PBE0 gives Sb on Sn's site next to a vacancy of Sn in rutile SnO2 in P42/mnm (remark: the host may rearrange around Sb_Sn–v_Sn(0); Sb_Sn–v_Sn can rearrange into a lower defect) a transition level above valence band (0/-2) of 2.33 eV.
PBE0 predicts that N on O's site in cubic Y2O3 in Ia-3 has a transition level above valence band (+4/+2) of 1.65 eV, a transition level above valence band (+2/0) of 2.15 eV and a transition level above valence band (0/-1) of 2.83 eV.
r2SCAN gives a F–Zr defect pair (F$_{\mathrm{O}}$–Zr$_{\mathrm{Sc}}$) in cubic Sc$_{2}$O$_{3}$ in Ia-3 a transition level above valence band (+2/+1) of 3.91 eV, a transition level above valence band (+1/0) of 4.00 eV, a transition level above valence band (0/-1) of 4.61 eV and a transition level above valence band (-1/-2) of 4.72 eV.
HSE06 predicts that a Sb atom occupying a Sn lattice site in ordered ZnSn$_{0.5}$Si$_{0.5}$As$_{2}$ in I-4 has a transition level above valence band (+1/0) of 1.23 eV and a transition level below conduction band (+1/0) of 0.13 eV.